Simulation summary

quartz (silicon(IV) oxide) [P3221, No. 154], defect pair of N at the O position and a H interstitial defect, lowest formation energy configuration for each q by r²SCAN (remark: not checked against measurements) => relaxation volume of the defect with charge 0 5.5 Å³, slope of the defect formation energy versus biaxial strain in the (001) plane (tensile positive) for charge state 0 -28 meV/%, strain derivative of the defect formation energy for uniaxial stress along [100] (tensile strain positive), charge state 0, minimum over defect orientations -23 meV/%, rate of change of the formation energy with uniaxial-stress tensile strain along [100], q = 0, highest value over orientations -5 meV/%
Zr5Sb4 [P63/mcm, No. 193], structure optimized with r2SCAN by LAK + Boltzmann transport with a constant relaxation time (remark: the same calculation in r2SCAN missed its lab check on Hall coefficients for a constant mean free path; the mean Hall coefficient's sign depends on the scattering that is assumed; so anisotropic that a polycrystal's value can lie far from the mean) => ordinary low-field Hall coefficient RH for B ∥ a at 295 K (negative for electrons) -9.59 ×10⁻¹⁰ m³/C, weak-field ordinary Hall constant at 295 K for a c-axis field (positive if hole-like) 6.88 ×10⁻¹⁰ m³/C, orientation-averaged normal Hall coefficient at 295 K (low field, negative for n-type conduction) -4.10 ×10⁻¹⁰ m³/C
aqueous Si(OH)3-OSi(OH)3 + HF2⁻ reaction (Si–O cleavage, SiO2 cluster model), no further explicit waters, etchant at 1 mol/L, associative path by ωB97M-V/C-PCM//B3LYP-D4 (remark: this method missed its lab check; with so few waters the separated reactants lie too high, so the etchant seems too reactive) => free energy of activation ΔG_act (25 °C, max. rise from reactants or any prior minimum) 43.7 kJ/mol, log10(k_Eyring/s⁻¹) per bond at 25 °C with 1 mol/L etchant 5.1
InGaZnO4 in the R3m structure with 25% Ge occupancy of the Ga positions (dopant density 3.1×10²¹ cm⁻³), ordered uncharged dopants in a crystal with separate gallium and zinc layers, r2SCAN-optimized lattice of the undoped material, spin-orbit effects ignored by HSE06 on r²SCAN geometries (remark: not checked against measurements) => number of free electrons per dopant atom 1, calculated EC − EV of the undoped host 2.996 eV
polar orthorhombic HfO2 (space group Pca2_1) with 6.25% of the cations replaced by In and 6.25% by Nb, zero stress, one Hf28In2Nb2O64 special quasirandom structure (SQS) by r²SCAN (remark: not checked against measurements) => a lattice parameter 5.252 angstrom, b-axis lattice constant 5.025 angstrom, unit-cell parameter c 5.062 angstrom
melt-quenched amorphous InGaZnO4 (quench rate 270 K/ps), Zn atom (bonded to 3 O; to 4 O without the defect; 2.16 Å from the defect) at an O vacancy (charge 0; the missing O was bonded to 1 In, 1 Ga and 2 Zn; nearest metals Ga at 1.5 Å, In at 1.9 Å, Zn at 2.2 Å, Zn at 2.5 Å and In at 3.5 Å) by LAK on r²SCAN geometries (remark: such values missed their lab check; a learned potential made the glass) => zinc-67 quadrupolar coupling C_Q 44.3 MHz
wurtzite ZnO containing 8.33 at.% calcium relative to total cations, (0001) film, biaxial strain ε = -2%, one quasi-random cation arrangement in a Zn44Ca4O48 cell by r²SCAN+rVV10 => volume per cation 23.72 Å³, lattice parameter ratio c/a 1.663, average internal parameter u 0.3718, σin-plane, mean (+ tensile, − compressive) -3.9 GPa
polar orthorhombic ZrO2 (space group 29) with cation-site Gd at 6.25% and compensating O vacancies on 1.56% of the O sublattice, ε = 0% (biaxial), (111) film, Zr30Gd2O63 SQS supercell, uniform P reversal, oxygen moving across the cation planes via a Pbcm structure by r²SCAN (remark: the same calculation in r2SCAN+rVV10 missed its lab check; real films switch at far lower fields) => intrinsic coercive field from max. dE/dP along the path, forward switching 16.0 MV/cm, Ec,int from the path's maximum slope, backward direction 14.8 MV/cm
isolated slab with 8 metal-atom layers built from bulk antipolar Pbca ZrO2 in the (010) orientation, Miller indices referred to a 10.1 × 5.3 × 5.1 Å cell, clean surface by r²SCAN+rVV10 (remark: not checked against measurements) => surface energy γ (mean of both faces) 1.98 J/m², energy measured from that of the bulk P21/c monoclinic structure 415.9 meV per cation, total energy of the corresponding bulk phase relative to the bulk m-phase (P21/c) 21.0 meV per cation, unsigned vacuum potential jump ΔV_vac between opposite faces 0.00 eV
gas-phase ion-pair formation e⁻ + Hf(NH2)3(NMe2) → Hf(NH2)2(NMe2)⁺ + NH2⁻ + e⁻ by ωB97M-V//ωB97X-D3(BJ) (remark: not checked against measurements) => 0 K thermochemical threshold energy 9.52 eV
gaseous Rh(C5Me5)(C2H4)⁺, doublet, cation of: (ethylene)(pentamethylcyclopentadienyl)rhodium by ωB97X-D3(BJ) => Rh partial atomic charge (Hirshfeld) 0.43 e, Hirshfeld charge on the pentamethylcyclopentadienyl ligand 0.49 e, Hirshfeld charge on the C2H4 ligand 0.08 e, Hirshfeld spin density on Rh 0.54, Hirshfeld spin population on the pentamethylcyclopentadienyl ligand 0.32, Hirshfeld spin population on the ethylene ligand 0.14
one H sitting in an O vacancy of amorphous In-Zn oxide having In:Zn = 2:1 by HISS (remark: a learned potential made the glass; not checked against measurements) => standard deviation over sites of the reaction energy per H for filling the vacancy from H2 gas, charge state 0 empty and +1 filled, Fermi level at the CBM 0.55 eV, standard deviation over sites of the reaction energy per H for filling the vacancy from H2 gas, charge state +2 empty and +1 filled, Fermi level at the CBM 0.54 eV
the gas-phase reaction BF2(OH) → BF2 + OH by a collision-limit estimate on ωB97M-V//PBE0-D3(BJ) (remark: not checked against measurements) => upper limit of log10 k∞ (k∞ in s⁻¹) at 200 °C -51.5, upper limit of log10 k∞ (k∞ in s⁻¹) at 300 °C -39.4, upper limit of log10 k∞ (k∞ in s⁻¹) at 400 °C -30.8
a Si dangling bond (backed by two Ge and one Si) with added NH2 near the interface of HfO2/SiO2 on Si0.75Ge0.25(001) strained to Si, 0.6 Å into the Si0.75Ge0.25 from interface 4, the lower (001) face of Si0.75Ge0.25 against SiO2 by HISS (remark: one site in one model; shallow levels aren't counted; a lower structure may be missing; the passivant also bonds to other atoms) => lowest-energy charge state over the entire Si0.75Ge0.25 bandgap 0.00 e
(benzene)(1,3-cyclohexadiene)ruthenium adsorbed on Si0.5Ge0.5(100)-(2×1), with one H on each dimer atom, adsorbed as the whole molecule, 0.82 per square nanometre by HSE06-D3//r²SCAN+rVV10 (remark: not checked against measurements; one random arrangement of the alloy; at best metastable, as a reacted form is lower in r2SCAN+rVV10) => adsorbate binding energy Eb (more negative = stronger binding) -0.74 eV
gas-phase dissociative ionization e⁻ + Ru(OMe)3 → Ru(OMe)2 + OCH3⁺ (rearranged) + 2 e⁻ by r²SCAN-D4//ωB97X-D3(BJ) (remark: not checked against measurements) => 0 K thermochemical threshold energy 10.33 eV
clean (110) surface of NiAl, C atom (bonded to 3 H and C; one of 2 alike) of intact adsorbed HNEt2, adsorption density 1.08 nm⁻² by r²SCAN ΔSCF on r²SCAN+rVV10 geometries (remark: its lab check passed, but had no case like this; the hole is probably overscreened in this small cell) => BE(C 1s) relative to the Fermi edge with single-line experimental calibration 285.22 eV
oxidative attack of peracetic acid on the Si–Sn bond of SiH2(OH)–SnH3 (a cluster mimicking SiGeSn) in aqueous medium, multistep oxidation in 1 M etchant with 3 extra explicit solvent waters by ωB97M-V/SMD//B3LYP-D4 (remark: this method missed its lab check) => free energy of the pre-reaction complex with respect to the isolated reactants at 25 °C 15.4 kJ/mol, Gibbs activation energy ΔG‡ of TS1 measured from the separate reactants (2 H transfers with formation of the Si-O bond, 25 °C) 63.3 kJ/mol, Gibbs energy of the addition intermediate at 25 °C measured from the isolated reactants 60.6 kJ/mol, Gibbs free energy of TS2 (Sn–O bond formation, Si–Sn and O–O bond cleavage, H transfer) relative to the separated reactants at 25 °C 72.7 kJ/mol, G_rel of the product complex (25 °C, reference: infinitely separated reactants) -448.1 kJ/mol
Ga dangling bond with two As and one O back-bond near the Al2O3/cation-terminated In0.5Ga0.5As(001) interface, 0.5 Å into the In0.5Ga0.5As from interface 2, the lower cation-terminated (001) face of In0.5Ga0.5As against Al2O3, total charge 0, reaction: among the atoms of Ga• + HF, a step that breaks In-As, In-F, Al-O and O-H and forms Ga-F, In-H and Al-F by RPBE (remark: one path at one site in one model; a more direct path may be much lower; not checked against measurements) => apparent activation energy relative to the separated neutral dangling bond and gas-phase HF 0.83 eV
OH-terminated wz-CoO(0001), 5.7 bridge-bonded OH per nm², a model for cobalt's native oxide, MoO2Cl2 adsorbed on a full inhibitor layer of acetic acid (bound by AcOH + OH* → C2H3O2* + H2O; 5.7 per nm²), surface cell area 1.40 nm², p = 10 Pa by transition-state theory on rev-vdW-DF2//r²SCAN+rVV10 (remark: not checked against measurements; its electronic state is in doubt; this method nearly closes the oxide's gap; with estimated vibrations) => log10 of the equilibrium site occupancy (fraction of sites) by the intact molecule at 400 °C, neglecting reactions -10.6
tetragonal rutile tin(IV) oxide, Sn-vacancy-assisted migration of Sn-site Ti, path: the lowest for long-range travel along one line, charge -4 by HSE (remark: not checked against measurements) => diffusion energy barrier 3.37 eV, migration volume (positive if pressure raises the barrier) 1.7 Å³, dE_m/dε for in-plane biaxial strain, (001) plane (ε > 0 in tension) -77 meV/%, (∂Em/∂ε)_min over orientations, uniaxial stress along [100], tension positive -91 meV/%, (∂Em/∂ε)_max over orientations, uniaxial stress along [100], tension positive 59 meV/%
Cl on O's site in a stack of orthorhombic Hf0.5Zr0.5O2 between TiN(111) electrodes with 5.6 more O per nm², 7.3 Å from the electrode's outer plane at interface 1, in the orthorhombic Hf0.5Zr0.5O2, at a site bonded to 2 Hf + 1 Zr, 6.3×10¹³ per cm² by r²SCAN (remark: one site in one model; not checked against measurements) => defect formation energy, EF set by the metal electrode, μ from the total energies of the Cl2 and O2 molecules 5.63 eV
H-transfer step from adsorbed CH2CHCHCH to the Ru(10-15) surface, CH2CHCHCH* → CH2CHCCH* + H* by r²SCAN+rVV10//rev-vdW-DF2 (remark: the same calculation in rev-vdW-DF2 missed its lab check) => intrinsic activation energy of the surface step, from the adsorbed reactant 0.40 eV
dissociative (e,2e) reaction of gas-phase WOI2 leading to neutral WI2 and the O⁺ ion by CCSD(T)//ωB97X-D3(BJ) (remark: not checked against measurements; some of this molecule's thresholds have a large triples correction) => 0 K thermochemical threshold energy 21.19 eV
As substitutional for Si at the C11b MoSi2 (211) twin boundary, X_Si substitutional at the GB, distance to GB plane 3.4 Å, one X atom per 0.85 nm² by r²SCAN (remark: not checked against measurements) => E_seg relative to a substitutional site in bulk MoSi2 (negative if bound) 0.02 eV
third transition state in the aqueous oxidation of the Ga-Sb bond of GaCl2(H2O)-SbH2 (a cluster model of GaSb) by Br2, 3 further explicit waters, etchant at 1 mol/L, multistep oxidation; at this point: Ga-Sb breaks by ωB97M-V/SMD//B3LYP-D4 => Ga-Sb Wiberg bond order (bond to the leaving group) 0.38, partial charge on the central Ga from IAO population analysis 0.94 e, IAO atomic charge on the departing Sb atom 0.69 e
diamond-cubic germanium, defect pair of a substitutional C dopant and a H interstitial defect, trigonal C_3v center with net charge -1, cell parameters taken from experiment by HSE => C–H bond length at the defect (64-site supercell, single k-point) 1.107 angstrom
SiBrCl2* → SiCl2* + Br* on Si-terminated TiSi(210) (b < c < a) by RPBE//rev-vdW-DF2 (remark: not checked against measurements) => energy of reaction with all species adsorbed separately -0.02 eV
O-doped Ta(110) (one substitutional dopant, site 4.6 Å below the surface), optimized geometry has O off its nominal site by rev-vdW-DF2 => O z-coordinate relative to the top atoms of the clean slab (positive towards vacuum) -4.63 angstrom, shift of O from its lattice site 1.54 angstrom, O–Ta nearest-neighbour distance 2.12 angstrom, net Bader charge of O -1.30 e, Δr_max (host atoms) 0.36 angstrom
clean Si(100)-p(2×2) with buckled dimers, surface Si atom (bonded to 3 Si, and to N of the adsorbate; 0.2 Å below the adsorbate-free surface's top heavy atom) beside reacted SiH3(NMe2) (split into SiH3 (on Si) and C2H6N (on Si)), adsorption density 0.85 nm⁻² by r²SCAN on r²SCAN+rVV10 geometries (remark: other products may be lower) => Bader atomic charge q(Si) in the electronic ground state 1.00 e, final-state Bader charge of Si, including the core-hole charge -0.24 e
gas-phase ligand-exchange reaction TiCl4 + Al(C2H5)3 → Ti(C2H5)Cl3 + Al(C2H5)2Cl by transition-state theory with Eckart tunneling on PW6B95-D3(BJ)//ωB97X-D3(BJ) (remark: not checked against measurements; overstated, as the saddle lies below the reactants) => log₁₀ of the second-order rate constant (cm³ molecule⁻¹ s⁻¹) in the infinite-pressure limit at 100 °C -12.3, log₁₀ of the second-order rate constant (cm³ molecule⁻¹ s⁻¹) in the infinite-pressure limit at 200 °C -13.0, log₁₀ of the second-order rate constant (cm³ molecule⁻¹ s⁻¹) in the infinite-pressure limit at 300 °C -13.4, log₁₀ of the second-order rate constant (cm³ molecule⁻¹ s⁻¹) in the infinite-pressure limit at 400 °C -13.6
amorphous InZnO_x (In/Zn = 5/1), In atom (bonded to 4 O and 1 H; to 5 O without the defect; 1.99 Å from the defect) at an O vacancy holding one H (charge -1; as H on metal; the missing O was bonded to 3 In; nearest metals In at 1.9 Å, In at 2.0 Å, In at 2.4 Å, In at 2.7 Å and Zn at 4.0 Å) by LAK on r²SCAN geometries (remark: such values missed their lab check, which had only other elements; a learned potential made the glass; the structure isn't a minimum in HSE06; it may ionize in a larger cell; metals trap two of the electrons, and in HSE06 such forms are almost never as stable as charge +1) => ¹¹⁵In quadrupole coupling C_Q (eQV_zz/h) 188 MHz